SevenNet-l3i5 (machine-learned potential) gives the (11-20) MgAs<sub>2</sub>O<sub>6</sub> surface [P-31m] (9.6-Å-thick slab) a surface formation energy of 1.06 J/m^2.
DFT (r2SCAN) gives the (110) surface of SrV2O6 [C2/m] (10.0 Å film) (remark: doubtful: the cells may differ in a second way, such as a distortion that only some of them made, so their differences needn't come from the stated change) a surface formation energy of 0.51 J/m^2.